{"compound": "rhombohedral In₄NP₃", "space_group": "R3m, #160", "system": "+3% biaxial strain in the (0001) plane, other dimensions held", "method": "r2SCAN meta-GGA", "mean nearest-neighbour (NN) spacing [Å]": 2.450, "shortest P–neighbor distance in the first coordination shell [Å]": 2.555, "longest P–neighbour distance in the first coordination sphere [Å]": 2.584}